| crystal | space group | theory | result |
|---|---|---|---|
| TaNiGa₂ | P4/mmm, No. 123 | PET-OMat-S (machine-learned potential) | average volume per atom 14.6 Å³ per atom |
| C₁₈H₁₆O₂ | P2₁/c, No. 14 | HSE06+D3(BJ) | calculated band-gap energy 3.57 eV |